{"compound": "monoclinic Y2Co3Si5", "space_group": "C2/c, #15", "method": "r2SCAN meta-GGA", "remark": "the magnetic order is undecided", "magnetization M [μB per atom]": 0.00}